When orthorhombic Mg₇SiN₆ (space group Ibam, No. 72) is calculated with ensemble Monte Carlo (on r2SCAN's valleys corrected by HSE06), the mean velocity of electrons over their first 50 nm at 100 kV/cm and 600 K is 0.79 10⁷ cm/s and the drift velocity of electrons at 100 kV/cm and 600 K is 0.83 10⁷ cm/s.

When TiW2Os (space group F-43m) is calculated with r2SCAN meta-GGA, the formation energy is -0.26 eV/atom.

We ran r2SCAN+U on V2W2O11 (space group P-1) (no spin) and found that its volume is 13.0 Å³/atom.

When triclinic YBi₅Ti₃MoO₁₈ (space group P1, No. 1) is calculated with r2SCAN meta-GGA, the shear modulus is 54 GPa and the Young's modulus is 134 GPa.

We ran r2SCAN, with independent particles on MoGeSi (space group P4/nmm) and found that its film's extinction coefficient k at 365 nm is 3.24 and its film's refractive index n at 365 nm is 4.16.

When the (103) surface of MgNiMnF6 (space group P42nm) is calculated with r2SCAN+U, the surface energy is 0.80 J/m2.

When cubic TiMnFeBe (space group F4̄3m, No. 216) is calculated with r2SCAN meta-GGA, the largest atomic moment is 2.91 μB, the magnetisation is 0.75 T, the size of the spin polarisation at Fermi level is 75 % and the lead of parallel spins over the best other order is 114 meV per magnetic atom.

We ran r2SCAN meta-GGA on cubic Ti₆PtPb (space group Pm3̄, No. 200) (remark: the magnetic order is undecided) and found that its net magnetic moment is 0.00 μB/atom.

When cubic FeHfTe (space group F4̄3m, No. 216) is calculated with Meep, on r2SCAN with the gap of HSE06, the wire-grid extinction ratio at 365 nm is 51.4 dB and the wire-grid transmittance at 365 nm is 52 %.

We ran r2SCAN meta-GGA on the (131) surface of C49 TiSi2 (space group Cmcm) and found that its surface energy is 1.64 J/m2.

We ran r2SCAN meta-GGA on the (010) surface plane of monoclinic Zn₉Ga₄Te₁₁ (space group Pm, No. 6) and found that its surface energy is 0.33 J/m2.

We ran HSE06 hybrid DFT on triclinic Cs₂Tl₈Al₁₀HfGe₉O₄₀ (space group P1, No. 1) and found that its computed band gap is 4.78 eV.

We ran r2SCAN meta-GGA on orthorhombic CoFe₂S₄ (space group Imma, No. 74) and found that its formation energy is -0.51 eV/atom.

When trigonal Hf₆CN (space group P3̄1c, No. 163) is calculated with r2SCAN meta-GGA, the plasma energy in r2SCAN is 2.24 eV, the resistivity at 300 K of a square wire 8 nm wide in r2SCAN is 165.2 μΩ cm, the phonon-limited resistivity at 77 K by Ziman's formula in r2SCAN is 23.14 μΩ cm, the Drude lifetime of the electrons at 300 K in r2SCAN is 7.0 fs, the rise of the phonon-limited resistivity with temperature at 300 K is 0.382 % per K and the ratio of the highest to the lowest resistivity by direction in r2SCAN is 1.02.

We ran full matrix elements in PBEsol, on HSE06's bands on tetragonal CdBeTe₂ (space group P4̄m2, No. 115) (carriers: holes) and found that its hole mobility from full matrix elements is 290 cm²/(V s).

We ran r2SCAN with the coupling to phonons on NaCl-type holmium monosulfide and found that its Sommerfeld coefficient γ in r2SCAN is 3.40 mJ/(mol K²).